DFT results

optB88-vdW predicts that monoclinic thallium iridium sulfide (Tl4IrS4) (C2/m, #12) has a calculated VBM–CBM gap of 0.00 eV. RS-DDH gives monoclinic Cl4H2Si2 (P2_1/c, #14) (+1% uniaxial strain parallel to [001]) a calculated VBM–CBM gap of 7.47 eV.